scalar-relativistic r2SCAN run on an isolated pair of neutral Na and Sc atoms, lowest electronic state found, spin-unrestricted finished: 2M_S at R = 0.45 Å = 2, 2M_S at R = 0.5 Å = 2, 2M_S at R = 0.6 Å = 2, 2M_S at R = 0.7 Å = 2, 2M_S at R = 0.8 Å = 2, 2M_S at R = 0.9 Å = 2